Simulation summary

| Crystal | Space group | Case | Theory | Remark | Result |
|---|---|---|---|---|---|
| Hf5S6Se4 | C2/m | - | r²SCAN+D3(BJ) | doubtful | CBM effective mass 0.58 m0 |
| HfBiCuS₄ | Imma, No. 74 | zirconium-on-hafnium substitution, on 1 of 4 sublattice sites | HSE | - | calculated largest gap near E_F 1.160 eV; calculated E_LUMO − E_HOMO 1.160 eV |